Simulation summary

When a surface Hf atom (bonded to 6 O; 0.8 Å below the adsorbate-free surface's top heavy atom) beside intact adsorbed BF3 on bare monoclinic HfO2(001) (coverage 0.95 per nm²) is calculated with PBEsol ΔSCF on r²SCAN+rVV10 geometries (remark: its lab check passed, but had no case like this; the surface is metastable, as it has a lower form; partly dissociated, with a bond stretched by over 18%; at best metastable, as a reacted form is lower; a bond of the surface opens; less sure for a transition metal in a compound), the EB(Hf 4f7/2) − EB(substrate Hf 4f7/2) is 0.09 eV.